First-principles data

PdSnSe4 (C2/m) was studied in PBEsol0, where its theoretical smallest direct gap equals 1.404 eV.

Within DD-RSH-CAM+SOC, Cs2TiI2Br4 (I4/mmm) is found to have a theoretical band gap of 3.27 eV. When Cs2TiI2Br4 (phase not stated) is measured, the band gap is 1.38 eV.

Mg2Zn2S3Te (Amm2) (at 3 GPa) was studied in r2SCAN, where its theoretical band gap equals 1.63 eV.

CaCdH2O2F2 (Pm) was studied in rMS-RPBEl, where its volume equals 12.7 Å³ per atom.

Within SOGGA, NiAs-type PtSn is found to have a density of states within about 0.2 eV of the Fermi level of 0.355 states/eV per atom and a mean Fermi velocity of 10.49 10⁵ m/s.

β-KrF2 (at 2 GPa) was studied in HSE06+BSE, where its binding energy of the lowest direct exciton equals 3.904 eV.

Within PBEsol, Hf2TiN3 (I4/mmm) is found to have a resistivity times mean free path, ρλ (along c) of 18.02 10⁻¹⁶ Ω m².

Within r2SCAN, W2GeP (Cmm2) is found to have a volume of 14.5 Å³ per atom.

FeGa2 (Fm-3m) was studied in PBEsol+DMFT (remark: not the ground state), where its theoretical band gap equals 0.00 eV.

Within HISS, β-Ga2O3 (C2/m) is found to have a theoretical band gap of 5.53 eV. Experimentally, Ga2O3 (C2/m) has a band gap of 4.9 eV (bulk).

Within PBEsol, Ta2W4Nb (R-3m) is found to have an elastic constant C33 of 387.0 GPa, an elastic constant C44 of 115.0 GPa, a Poisson's ratio (Hill average) of 0.333, a longitudinal speed of sound in a polycrystal of 4.831 km/s, a transverse speed of sound in a polycrystal of 2.420 km/s and an elastic Debye temperature of 318.3 K.

Within r2SCAN+rVV10, BaInN (P4/nmm) is found to have a density of states within about 0.2 eV of the Fermi level of 0.256 states/eV per atom.

BaGa (C2/m) was studied in HSE06, where its theoretical band gap equals 0.00 eV.

Within r2SCAN+SOC, Sr2Y2AgAuSe6 (Amm2) is found to have a formation energy of -1.72 eV per atom.

SrPtAs (I41md) was studied in WC, where its density of states within about 0.2 eV of the Fermi level equals 0.397 states/eV per atom.

MgIr2Sn2 (P-3m1) (ε_biax = +0.75% in the (11-20) plane) was studied in HSE06, where its lowest optical phonon at the zone centre (negative if imaginary) equals 79.92 cm⁻¹.

Within HSE06+D3, O (P42/mnm) (at 3 GPa) is found to have a magnetic moment of 1.00 μB per atom.

HfZrCu (I4mm) was studied in MS2 (remark: doubtful: it includes the strain energy of another functional's geometry), where its formation energy equals -0.16 eV per atom.

Within r2SCAN, Pb2TiNbO6 (P4/mmm) (ε_biax = +1% in the (001) plane) is found to have a lattice constant a of 4.042 Å, a lattice constant c of 7.942 Å, a density of 8.335 g/cm³, a mean distance to the nearest neighbour of 2.145 Å, a shortest distance from Nb to its first shell of neighbours of 2.004 Å and a longest distance from Nb to its first shell of neighbours of 2.021 Å.

Pb2CdSnSe4 (R3m) was studied in HSE06, where its theoretical band gap equals 0.66 eV.

Within HSE06, Ta2GaB (Cm) is found to have a volume of 14.9 Å³ per atom.

Rb2SCl6 (Fm-3m) (+1% uniaxial deformation along [111], cell otherwise fixed) was studied in PBEsol (remark: without LO-TO splitting), where its highest zone-center phonon equals 351 cm⁻¹.

MnW5Si2 (P-4m2) was studied in PBEsol+SOC, where its density of states within about 0.4 eV of the Fermi level equals 0.560 states/eV per atom and its energy of mixing from Mn3Si and W3Si in the Pm-3n structure equals 33.52 meV/atom.

Within GFN1-xTB (tight binding), Ni3Si (Pm-3m) (ε_[110] = +2%, uniaxial) is found to have an energy relative to the unstrained cell of 0.979 meV/atom and a uniaxial stress, positive in tension of 0.744 GPa.